Simulation summary

| formula | symmetry | case | method | ΔE vs. the undeformed cell [meV per atom] | stress along the uniaxial loading direction (positive for tension) [GPa] |
|---|---|---|---|---|---|
| MgAg2GeSe4 | I-4 | +1.6% uniaxial strain along [100], other dimensions held | DFT (r2SCAN) | 1.318 | 1.014 |
| trigonal Mg2H2O3 | P-3m1 | ε_[11-20] = -2%, uniaxial | r2SCAN+D3(BJ) | 2.217 | -4.344 |